First-principles data

GGA-PBEsol gives Pb<sub>2</sub>ZrTiO<sub>6</sub> (#99) (under uniaxial strain of +1.5% in the [100] direction) (remark: doubtful) an electron effective mass of 0.84 mₑ. GGA-PBEsol gives Hf3ZrO8 (P-4m2) an electron effective mass of 0.99 mₑ. r²SCAN gives Na<sub>3</sub>SbSeS<sub>3</sub> (#160) (biaxially strained by -2.25% in the (0001) plane) an electron effective mass of 0.90 mₑ. revPBE gives SnSiC<sub>2</sub> (#186) (shear strain of +4.5% between the [1-100] and [0001] directions) (remark: doubtful) an electron effective mass of 0.31 mₑ. rSCAN predicts that ZnAl<sub>2</sub>O<sub>4</sub> spinel (#227) (biaxially strained by +2.4% in the (001) plane) has an electron effective mass of 0.36 mₑ. DFT-LDA predicts that PbBi<sub>2</sub>TiO<sub>6</sub> (#146) has an electron effective mass of 0.92 mₑ. DFT-LDA gives ZnO (#216) an electron effective mass of 0.12 mₑ. When ZnO (P63mc) is measured, the electron mass is 0.26 m_e (average over directions if wurtzite). GGA-PBE gives Sc2GeHfO7 (Cm) an electron effective mass of 1.64 mₑ. PBE+D3(BJ) predicts that MgCd5Se3Te3 (P3m1) (remark: doubtful: the cell isn't fully relaxed) has an electron effective mass of 0.07 mₑ. r²SCAN predicts that Na<sub>2</sub>LaYO<sub>4</sub> (#12) ([100] axis strained by -3%, remaining dimensions unchanged) (remark: doubtful) has an electron effective mass of 1.08 mₑ. DFT-LDA gives MgPb<sub>3</sub>O<sub>4</sub> (#107) (biaxially strained by +1.5% in the (001) plane) an electron effective mass of 0.39 mₑ. r²SCAN predicts that BaAl<sub>2</sub>TiO<sub>6</sub> (#155) has an electron effective mass of 1.08 mₑ.